Task: estimate the optB88-vdW//r2SCAN+rVV10 result for the reaction Cl* + Si2H6 → SiH3* + SiH3Cl on Si0.5Ge0.5(100)-(2×1), with one Cl on each dimer atom (1.22 nm² cell) (remark: r2SCAN+rVV10 missed its lab check on barriers; one random arrangement of the alloy).
Answer: transition-state energy referenced to the reactants at infinite separation 1.37 eV

Q: What does r2SCAN+rVV10 give for a short-circuited TaN(111)/ZrO2(001)/TaN(111) capacitor with a polar Pca2_1 film and Ta-terminated electrodes (8 cation layers, rock-salt TaN strained to match the film, abrupt interfaces, single domain, polarization referenced to cubic fluorite) (remark: not checked against measurements)?
A: The electrode ε2 (lower principal value, matched to film, tensile +) is -2.2 % and the algebraically larger principal strain of the electrode made commensurate with the film (compression negative) is -1.9 %.